{"compound": "Li3Nb3TeO12", "space_group": "P1", "method": "r2SCAN meta-GGA", "rigidity modulus [GPa]": 83, "elastic modulus [GPa]": 200}
{"compound": "NiRh2Zn3", "space_group": "P4/mmm", "method": "r2SCAN meta-GGA", "rigidity modulus [GPa]": 79, "elastic modulus [GPa]": 208}
{"compound": "Rb3MnO3", "space_group": "P21/c", "method": "r2SCAN meta-GGA", "rigidity modulus [GPa]": 17, "elastic modulus [GPa]": 44}
{"compound": "Zr2NiGa3", "space_group": "R-3m", "method": "r2SCAN meta-GGA", "rigidity modulus [GPa]": 86, "elastic modulus [GPa]": 214}
{"compound": "NbFe2B4", "space_group": "Immm", "method": "r2SCAN meta-GGA", "rigidity modulus [GPa]": 196, "elastic modulus [GPa]": 463}
{"compound": "Ra2Mn2Bi2O", "space_group": "P63/mmc", "method": "r2SCAN+rVV10", "rigidity modulus [GPa]": 26, "elastic modulus [GPa]": 65}
{"compound": "Pd2ThO4", "space_group": "I41/a", "method": "r2SCAN meta-GGA", "rigidity modulus [GPa]": 56.4, "elastic modulus [GPa]": 154}
{"compound": "Zr2Fe3Si", "space_group": "P63/mmc", "method": "r2SCAN meta-GGA", "rigidity modulus [GPa]": 100, "elastic modulus [GPa]": 245}